## MoFCl4 + Cl⁺ + 2e⁻ channel in the electron ionization of gas-phase MoFCl5
ωB97M-V//ωB97X-D3(BJ) results
remark: not checked against measurements; far from the other functionals
E_th (thermochemical, 0 K): 13.97 eV

## zinc oxide (P6_3mc), deformation-type intrinsic stacking fault (I2) on (0001)
r2SCAN results
normal displacement across the fault (positive for expansion): 0.025 Å
fault-induced potential step ΔV (electron potential energy), crossing towards the cation face: -0.168 eV

## Ru(dmbd)(CO)2 adsorbed on Ru(0001), dmbd: 2,3-dimethylbutadiene
r2SCAN+rVV10//rev-vdW-DF2 results
remark: the same calculation in rev-vdW-DF2 missed its lab check
formation energy relative to Ru(s), CH4(g), H2O(g) and H2(g): 6.97 eV

## F-covered monoclinic ZrO2(-111), 18.0 F atoms/nm², ligand transfer F* + SiHCl(CH3)2 → Cl* + SiHF(CH3)2, which hands Cl to a top Zr atom (originally bonded to 5 F and 3 O), 1.33 nm² surface cell
RPBE//r2SCAN+rVV10 results
remark: r2SCAN+rVV10 missed its lab check on barriers; a lower path may exist; includes a rearrangement after desorption; the starting site has a lower form; the surface is metastable, as it has a lower form
overall activation barrier including product desorption (maximum energy increase from any state to a subsequent one): 2.05 eV

## atomic chlorine on the cobalt/silicon-terminated (100) face of CoSi precovered with silicon at 15.4 atoms/nm², surface cell area 1.17 nm²
rev-vdW-DF2 results
remark: the surface itself rearranges; the layer rearranges into a higher form than its reference, and a lower one may exist
net Bader charge of the adsorbate: -0.74 e
work-function difference between the surface with and without the adsorbate: 0.24 eV
highest unscaled harmonic adsorbate frequency ω_max: 324 cm⁻¹

## zincblende ZnS(110) surface with one H2S adsorbed per surface Zn atom and 1/3 of the molecules dissociated to SH + H, band of the S-H stretch of SH2 bonded to Zn (mixed with the S-H stretch of SH bonded to Zn; the highest in wavenumber of 6 such; one mode per cell), cell area 1.2 nm²
r2SCAN+rVV10 results
mean length of the bonds involved in the stretch: 1.346 Å
longitudinal interatomic force constant (Cartesian IFC) of the bond: 24.6 eV/Å²
portion of the band attributable to the stated motion: 73 %

## bare W(110) slab, reaction [C5H14NSi]* + Ta(NMe2)5 → NMe2* + [C5H14NSi]Ta(NMe2)4* (Ta(NMe2)5 = pentakis(dimethylamido)tantalum) at a full inhibitor layer of (dimethylamino)trimethylsilane (bound by SiMe3(NMe2) → SiC5H14N* + ½ H2; 2.0 per nm²), 1.48 nm² supercell
r2SCAN+rVV10 results
remark: not checked against measurements; from a constrained structure, not a true saddle
ΔE_TS (vs. separated reactants): 3.92 eV
barrier height measured from the adsorbed state: 4.55 eV

## non-crystalline InGaZnO4, O atom (bonded to 3 In and 1 Ga; 2.80 Å from the defect) at interstitial H (charge -1; as H on metal; nearest metals In at 1.7 Å, Ga at 1.9 Å, Ga at 2.9 Å, In at 3.4 Å and In at 3.5 Å)
LAK on r2SCAN geometries results
remark: such values missed their lab check; a learned potential made the glass; usually not the lowest form at this charge
C_Q(¹⁷O): -2.62 MHz

## molybdenum (Im-3m), vacancy-assisted Li migration, occupying the Mo lattice site, associated with a missing Mo atom
r2SCAN results
QTAIM (Bader) net atomic charge of Li at the saddle point: 0.83 e
magnetic moment of Li at the transition state: 0.0 Bohr magnetons
relaxation volume ΔV_rel at the transition state: -7.6 Å^3
minimum Li-Mo distance at the transition state: 2.70 Å

## reaction MoF6* + Si* → MoF5* + SiF* on Si-terminated hexagonal MoSi2(10-11)
harmonic transition-state theory on rev-vdW-DF2 results
remark: this method missed its lab check on barriers; the surface itself rearranges; a lower path, on which other bonds change too, may exist; only an estimate, as no saddle converged; further bonds break past the saddle
log10 of the forward rate constant in s⁻¹ at 200 °C, per site at unit coverages: -0.1
log10 of the forward rate constant in s⁻¹ at 300 °C, per site at unit coverages: 2.2
log10 of the forward rate constant in s⁻¹ at 400 °C, per site at unit coverages: 3.8
log10 of the backward rate constant in site⁻¹ s⁻¹ at 300 °C and unit coverages: -5.3

## α-Al2O3 (R-3c), Hf on Al's site, net spin 1 μB at charge 0 and 0 μB at charge -1
r2SCAN results
remark: such energies were too low in their lab check
E_opt (vertical), electron photoionization to the conduction band from charge -1: 2.85 eV
photon energy of vertical emission on hole capture at charge -1, if radiative: 4.30 eV

## non-crystalline In2O3, O atom (bonded to 4 In; 2.67 Å from the defect) at an O vacancy (charge 0; the missing O was bonded to 4 In; nearest metals In at 1.6 Å, In at 2.1 Å, In at 2.1 Å and In at 2.7 Å)
r2SCAN results
remark: such values missed their lab check; a learned potential made the glass; it may ionize in a larger cell
C_Q(¹⁷O): 2.84 MHz
electric field gradient asymmetry parameter: 0.51

## fcc Ir(100) with one adsorbed C atom per cell, 118 Å² surface cell
PBEsol + Boltzmann transport results
remark: the same calculation in r2SCAN missed its lab check
1 - p (0 for a specular surface): 0.418
one surface's contribution to (ρ − ρ_0)d in a thick film: 3.07 μΩ cm nm
non-specular (diffuse) scattering cross section per defect: 18.4 Å²
increase in ρt over the clean surface, normalized to 1 defect per nm²: 1.35 μΩ cm nm

## 3C-SiC (F-43m) with Te on 3.7% of the Si sites (1.8×10²¹ cm⁻³), periodic array of neutral dopants, at the undoped r2SCAN lattice, site symmetry -43m, no spin-orbit coupling
TASK on r2SCAN geometries results
remark: not checked against measurements; another form is close in energy, and other methods may prefer it
free electrons per dopant: 2

## polar orthorhombic (Pca21) ZrO2 with Ga on 6.25% of the cation sites and F on 3.12% of the anion sites, fully relaxed at zero stress, one Zr30Ga2O62F2 special quasirandom structure, uniform switching path that exchanges the polar and spacer layers
LDA results
remark: not checked against measurements
polarisation switching barrier: 47.1 meV per formula unit
E_reversed − E_initial (dopants fixed in place): 36.8 meV per formula unit
P_sp (half the switching charge along c): 49.4 μC cm⁻²

## clean Ru(0001) vs. a-Si3N4 bearing 4.3 NH2/nm² and 4.3 NH/nm², initial uptake of MoF6 with no inhibitor, 10 Pa precursor partial pressure
transition-state theory on optB88-vdW//r2SCAN+rVV10 (no better than guessing on published processes) results
remark: r2SCAN+rVV10 missed its lab check on sticking probabilities; first steps on ideal surfaces, not a film's selectivity; one patch of a glass that a learned potential made; the limits are for a further step that takes 1 s or no time; the slab has a lower form; this approach missed its lab check on selectivity
minimum log10 ratio of the uptake rate on Ru(0001) to that on Si3N4 at 400 °C: 0.4
minimum log10 ratio of the uptake rate on Ru(0001) to that on Si3N4 at 550 °C: -2.7
maximum log10 ratio of uptake rates, Ru(0001) over Si3N4, at 400 °C (upper bound): 1.8
maximum log10 ratio of uptake rates, Ru(0001) over Si3N4, at 550 °C (upper bound): 2.4

## (2×1) phase of Cl-covered Si(001), reaction GeCl2(g) + Cl* → GeCl3* (insertion in a surface bond) at a surface Ge atom next to Ge, 2.36 nm² surface cell
ωB97M-V//r2SCAN+rVV10 results
remark: not checked against measurements
ΔE_ads before reaction (negative if bound): -0.40 eV
ΔE_rxn from the separated reactants to the product: -0.67 eV

## CO on amorphous SiO2 with 4.1 OH/nm², molecular adsorption, coverage 0.69 nm⁻²
RPA+rSE@PBEsol//r2SCAN+rVV10 results
remark: the same calculation in CCSD(T)-corrected RPA+rSE missed its lab check; one small patch, and a learned potential made the glass; the surface is metastable, as it has a lower form
adsorption energy E_ads (negative = exothermic): -0.30 eV

## a parallel bilayer of H-MoTe2 in AbA BcB stacking, at -4% biaxial strain, sites lettered from the bottom, anions in capitals
rev-vdW-DF2 results
remark: not checked against measurements
out-of-plane potential difference (top minus bottom, in vacuum): -35.6 mV
interlayer shear mode of rigid layers: 14.8 cm⁻¹
out-of-plane rigid-layer mode frequency: 24.0 cm⁻¹
energy spacing between the highest and second-highest valence bands at K: 43 meV
V_top − V_bottom (mean electrostatic potential at each layer's atoms): -31.7 mV

## zinc-blende boron phosphide, Cl-on-P substitution (Cl_P), atoms exchanged with reservoirs of the pure elements
HSE06 results
remark: not checked against measurements
formation energy ΔE_f with the Fermi level at the center of the bandgap: 4.92 eV
thermodynamically stable charge state at E_F = E_VBM + E_g/2: 1 e
defect formation energy ΔH_D,q (q = +2, E_F = E_V): 3.19 eV
defect formation energy ΔH_D,q (q = +1, E_F = E_V): 3.94 eV
defect formation energy ΔH_D,q (q = 0, E_F = E_V): 5.32 eV

## In-Ga-Zn oxide (amorphous, 4:1:1 metal atomic ratio), O atom (bonded to 3 In and 1 Zn at 2.08 to 2.22 Å), pristine, quenched model 3
LAK on r2SCAN geometries results
remark: such values missed their lab check; a learned potential made the glass
C_Q(¹⁷O): -2.56 MHz

## ZrO2:Ge (polar orthorhombic, Pca2_1) with Ge on 3.12% of cation sites and 3.12% of O sites vacant, the vacancies uncompensated, zero stress, single Zr31GeO62 SQS, homogeneous polarization switching via Pbcm, O ions crossing the cation planes
HSE06 on r2SCAN+rVV10 geometries results
remark: not checked against measurements
polarisation switching barrier: 155.9 meV per formula unit

## t-Hf0.5Zr0.5O2:Mg (P42/nmc) with 3.12% Mg on the cation sublattice and 1.56% charge-compensating V_O on the O sublattice, Zr16Hf15MgO63 SQS supercell, one configuration, matched to the polar phase's (111) plane at -1% biaxial strain, own lowest-energy orientation
PBEsol results
remark: the same calculation in r2SCAN+rVV10 missed its lab check; the tetragonal cell is distorted, and is tetragonal only on average
energy difference from the polar Pca2_1 film, E − E_film(Pca2_1): 29.1 meV per formula unit

## H2S adsorbed on β-Si3N4(0001) with 6.0 NH2 and 6.0 NH per nm², coverage 0.67 per nm², intact
CCSD(T)-corrected RPA+rSE//r2SCAN+rVV10 results
remark: not checked against measurements
adsorption energy E_ads (negative = exothermic): -0.25 eV

## gaseous Si(NMe2)2(NEtMe), name: bis(dimethylamido)(ethylmethylamido)silicon
ωB97M-V//ωB97X-D3(BJ) results
remark: not checked against measurements
IP_vert: 6.09 eV
IP_ad: 4.74 eV
vertical EA: 0.14 eV
electron affinity E(optimized neutral) − E(optimized anion): 1.16 eV
vertical electron detachment energy of the anion: 1.88 eV

## amorphous In-Zn-O with In:Zn = 1:5, In atom (neighbours O at 2.10, 2.11, 2.18, 2.22 and 2.34 Å; nearest metal Zn at 3.01 Å; 6.63 Å from the defect) at an O vacancy (charge +1; the missing O was bonded to 2 In and 2 Zn; nearest metals Zn at 2.0 Å, In at 2.3 Å, Zn at 2.5 Å, In at 2.9 Å and Zn at 3.3 Å)
HSE06 on r2SCAN geometries results
remark: a learned potential made the glass; it may ionize in a larger cell; this form is never the stable one in HSE06
N_s↑ − N_s↓ in the atom's PAW sphere: 0.003 electrons
l = 1 projected spin population in the atom's PAW augmentation sphere: 0.000 electrons
d contribution to the atomic spin moment inside the PAW sphere: 0.000 electrons

## gaseous RhCl2
ωB97M(2)//PBE0-D3(BJ) results
broken-symmetry doublet–quartet energy difference, E(BS doublet) − E(quartet): 42.3 kJ mol⁻¹

## intermediate of the gas-phase silylation Ir(C2H4)2Cp + SiH4 → Ir(C2H4)2(SiH3) + CpH, singlet, containing the reactant's Ir–C bond and the product's Ir–Si bond but no other reacting bond
PW6B95-D3(BJ)//ωB97X-D3(BJ) results
remark: not checked against measurements
ΔH(298 K) relative to separated reactants: 45.7 kJ mol⁻¹

## ionizing electron–Rh(CO)(N2) collision producing Rh(N2) + CO⁺ + 2e in the gas phase
PBE0-D3(BJ)//ωB97X-D3(BJ) results
remark: not checked against measurements
E_th (thermochemical, 0 K): 16.16 eV

## In-Ga-Zn oxide (amorphous, 2:1:1 metal atomic ratio), H atom (neighbours In at 1.74 Å (which has 4 O); nearest O at 2.37 and 2.73 Å) at interstitial H (charge -1; as H on metal; nearest metals In at 1.7 Å, Zn at 2.3 Å, Ga at 3.0 Å, In at 3.4 Å and In at 3.4 Å)
LAK on r2SCAN geometries results
remark: such values missed their lab check, which had only other elements; a learned potential made the glass; usually not the lowest form at this charge
²H quadrupole coupling constant C_Q: 0.063 MHz
electric field gradient asymmetry parameter: 0.10

## MeC(NMe)2* + CH3CH2OH* → MeC(NMe)(NHMe)* + CH3CH2O* on Rh(111), HMe-amd: N,N'-dimethylacetamidine, Me-amd: N,N'-dimethylacetamidinate
harmonic transition-state theory on optB88-vdW//rev-vdW-DF2 results
remark: the same calculation in rev-vdW-DF2 missed its lab check on barriers
log10 of the forward rate constant in s⁻¹ at 200 °C, per site at unit coverages: 9.3
log10 of the forward rate constant in s⁻¹ at 300 °C, per site at unit coverages: 9.4
log10 of the forward rate constant in s⁻¹ at 400 °C, per site at unit coverages: 9.5
log10 of the backward rate constant in site⁻¹ s⁻¹ at 300 °C and unit coverages: 10.8

## fifth intermediate in the aqueous cleavage of the Ge-O bond of Ge(OH)2F-OGe(OH)3 (a cluster model of GeO2) by HF, 3 further explicit waters, etchant at 1 mol/L, associative path; at this point: adduct
B3LYP-D4/C-PCM results
r(Ge–O_leaving): 2.059 Å